We ran r2SCAN+SOC on mobile holes (h⁺) in α-beryllium monoxide and found that its Seebeck coefficient at room temperature and a carrier concentration of 1e+18 cm⁻³ is 633 μV/K, its Seebeck coefficient at room temperature and a carrier concentration of 1e+19 cm⁻³ is 437 μV/K, its Seebeck coefficient at room temperature and a carrier concentration of 1e+20 cm⁻³ is 256 μV/K and its Seebeck coefficient at room temperature and a carrier concentration of 1e+21 cm⁻³ is 115 μV/K. When mobile holes (h⁺) in Si3Sr5 (#140) is calculated with HSE06+SOC, the Seebeck coefficient at room temperature and a carrier concentration of 1e+18 cm⁻³ is 41 μV/K, the Seebeck coefficient at room temperature and a carrier concentration of 1e+19 cm⁻³ is 43 μV/K, the Seebeck coefficient at room temperature and a carrier concentration of 1e+20 cm⁻³ is 57 μV/K and the Seebeck coefficient at room temperature and a carrier concentration of 1e+21 cm⁻³ is 16 μV/K. When ordered Ba0.5Sr0.5SnSe2 (#10) is calculated with r2SCAN+rVV10 (remark: has imaginary modes), the wavenumber of the most imaginary phonon mode is -38 cm-1, the phonon cut-off frequency ν_max is 183 cm-1 and the frequency of the highest longitudinal optical (LO) mode at the Γ point is 183 cm-1. We ran r²SCAN on Y(SeO3)F (P21/m) and found that its low-frequency dielectric constant is 8. We ran r²SCAN on LiO2Sm (#14) and found that its lithium phonon band centre is 430 cm-1, its samarium phonon band centre is 146 cm-1 and its oxygen phonon band centre is 380 cm-1. When Sr2YPtO6 (P21/c) is calculated with r²SCAN, the root-mean-square displacement of Sr along one axis at 298 K is 0.091 Å, the root-mean-square displacement of Y along one axis at 298 K is 0.063 Å, the root-mean-square displacement of Pt along one axis at 298 K is 0.052 Å and the root-mean-square displacement of O along one axis at 298 K is 0.092 Å. When Ba3SrS4 (Cmmm) is calculated with r2SCAN+rVV10, the phonon free energy at 50 K is 25 meV atom⁻¹, the phonon free energy at 100 K is 20 meV atom⁻¹, the phonon free energy at 200 K is -2 meV atom⁻¹, the phonon free energy at 298 K is -36 meV atom⁻¹, the phonon free energy at 600 K is -184 meV atom⁻¹ and the phonon free energy at 1000 K is -440 meV atom⁻¹. We ran r²SCAN on Cu2ZnGeTe2S2 (C2) and found that its ⟨ε_∞⟩ is 11.79. When W3MoSe6S2 (P3m1) is calculated with r2SCAN+rVV10 and r2SCAN, the vibrational frequency with the highest IR intensity is 290 cm-1, the highest infrared intensity among the vibrational modes is 90.1 km/mol, the IR intensity summed over all modes is 170 km/mol and the maximum polar-mode LO frequency ω_LO is 423 cm-1. We ran r²SCAN on BaIn2Nd2O7 (#136) and found that its root-mean-square displacement of Ba along one axis at 0 K is 0.039 Å, its root-mean-square displacement of Nd along one axis at 0 K is 0.032 Å, its root-mean-square displacement of In along one axis at 0 K is 0.031 Å and its root-mean-square displacement of O along one axis at 0 K is 0.061 Å. When Au3P7Sn (#11) is calculated with r²SCAN, the percent change in lattice parameter a per 1% change in volume is 0.32, the percent change in lattice parameter b per 1% change in volume is 0.39 and the percent c-axis strain at 1% volumetric strain is 0.30. We ran r2SCAN+U on Y2CoRhO6 (P21/c) and found that its maximum polar-mode LO frequency ω_LO is 666 cm-1.